Calculated properties

Task: estimate the r2SCAN+rVV10 result for Ta_3 cluster on the clean AlN(10-10) surface (lowest heaped or upright form).
Answer: shortest Ta-Ta distance within the cluster 2.42 Å, shortest distance to a surface N atom 2.11 Å, net Bader charge on the cluster 0.52 e, net Hirshfeld spin moment on the cluster 0.4 μB and adhesion energy against the free cluster frozen in this shape (positive if bound) 7.03 eV